Compound	Case	Theory	Result
gaseous SnF(OH)2	name: fluorodihydroxotin	ωB97M-V//ωB97X-D3(BJ)	Sn 5s character of the vertically ionized orbital 35 %; O 2p character of the vertically ionized orbital 30 %; Sn 5p character of the vertically ionized orbital 21 %; F 2p character of the vertically ionized orbital 8 %; fraction of the orbital vacated by vertical ionization not spanned by the occupied free-atom shells 5 %; hole-orbital RMS radius (vertical ionisation) 1.8 Å
gaseous SnF2	name: tin difluoride	ωB97M-V//ωB97X-D3(BJ)	Sn 5s character of the vertically ionized orbital 45 %; F 2p character of the vertically ionized orbital 38 %; Sn 5p character of the vertically ionized orbital 14 %; hole-orbital RMS radius (vertical ionisation) 1.7 Å
gaseous SnCl2(PMe3)	name: dichloro(trimethylphosphine)tin	ωB97M-V//ωB97X-D3(BJ)	Sn 5s character of the vertically ionized orbital 26 %; Sn 5p character of the vertically ionized orbital 26 %; Cl 3p character of the vertically ionized orbital 26 %; P 3p character of the vertically ionized orbital 12 %; hole-orbital RMS radius (vertical ionisation) 2.2 Å